Calculated properties

| Formula | Space group | System | Functional | Remark | Result |
|---|---|---|---|---|---|
| MgZn₃Cd₂O₆ | Cm | +2% biaxial (100) strain at constant perpendicular cell length | SevenNet-l3i5 (machine-learned potential) | - | energy relative to the unstrained cell 8.120 meV/atom; mean in-plane stress, positive in tension 4.537 GPa |
| rock-salt calcium oxide | Fm3̄m | +1% (001) biaxial strain | WC | - | energy relative to the unstrained cell 2.156 meV/atom; mean in-plane stress, positive in tension 2.498 GPa |
| Mo₆Cu₇ | R3̄m | +1% (0001) biaxial strain | EAM (force field) | - | energy relative to the unstrained cell 2.952 meV/atom; mean in-plane stress, positive in tension 3.378 GPa |
| orthorhombic PtSi | Pnma | -3.6% biaxial strain in the (001) plane, other dimensions held | GGA-PBE | - | energy relative to the unstrained cell 53.69 meV/atom; mean in-plane stress, positive in tension -17.00 GPa |
| PtNi₃Ge₄ | Pm | +4.5% (001) biaxial strain | vdW-DF-cx | doubtful: it includes the strain energy of another functional's geometry | energy relative to the unstrained cell 40.72 meV/atom |
| CdZnS₂ | P3m1 | -1% (0001) biaxial strain | Stillinger-Weber (force field) | - | energy relative to the unstrained cell 2.160 meV/atom; mean in-plane stress, positive in tension -1.569 GPa |
| TiSiO₄ (titanium orthosilicate) | P6₃mc | -0.5% (0001) biaxial strain | rigid-ion Morse (force field) | - | energy relative to the unstrained cell 0.644 meV/atom; mean in-plane stress, positive in tension -1.000 GPa |
| TaVSi₄ | P2 | -1% (100) biaxial strain | LDA | doubtful | energy relative to the unstrained cell 4.099 meV/atom |
| ZrTi₃Si₄ | P2₁/m | uniaxially strained by +1.5% along [010] | PET-MAD-S 1.6 (machine-learned potential) | - | energy relative to the unstrained cell 2.151 meV/atom; uniaxial stress, positive in tension 2.830 GPa |
| beta-TaNO | P21/c | +1.5% uniaxial strain along [100] | LDA | - | energy relative to the unstrained cell 2.349 meV/atom; uniaxial stress, positive in tension 5.072 GPa |
| NaGaSi₂O₆ | C2/c | +2.25% [100] uniaxial strain, lateral dimensions fixed | PET-OMAD-S (machine-learned potential) | - | energy relative to the unstrained cell 3.084 meV/atom; uniaxial stress, positive in tension 4.035 GPa |
| Cs4CdPb3Br12 | Im-3m | +2.4% biaxial strain in the (001) plane, other dimensions held | PET-OMat-S+D3(BJ) (machine-learned potential) | - | energy relative to the unstrained cell 7.457 meV/atom; mean in-plane stress, positive in tension 1.178 GPa |